Computed values

compound  symmetry  system  method  remark  E_surf [J m⁻²]
tetragonal intermetallic RuCu2Zn5  #139  (211) surface plane  DFT (r2SCAN)  -  1.4
LaTiSbO6  P312  (0001) surface  DFT (r2SCAN)  perhaps lowered by a distortion  1.2
TaGe  Cmcm  (101) surface  DFT (r2SCAN)  -  0.9
hexagonal titanium chromium arsenide TiCrAs  #189  (11-21) surface plane, no spin  DFT (PBEsol)  -  2.0
cubic intermetallic Nb6Pd7Al16  #225  (111) surface plane  r²SCAN+rVV10  -  1.6
monoclinic Y15TiO16(O2)8  #8  (001) surface plane  DFT (r2SCAN)  -  0.9
SrSmAlO4  I4mm  (100) surface  DFT (r2SCAN)  -  1.4
CuGaGeTe4  I-4  (101) surface  r²SCAN+rVV10  -  0.5